compound; symmetry; system; theory; computed VBM–CBM gap [eV]; experiment
bismuth trichloride; -; 2D sheet; HSE06; 4.37; -
NbMnB4; Pmmm; +3% uniaxial strain along [010]; LDA; 0.00; -
HfTi3O8; C2/m; +1.5% uniaxial strain along [010]; GFN1-xTB (tight binding); 1.38; -
potassium tantalum niobium oxide K2TaNbO6; #123; +1% (110) biaxial strain, out-of-plane dimension fixed; PBE; 1.57; unstrained KTa0.5Nb0.5O3 (alloy): band gap 3.6 eV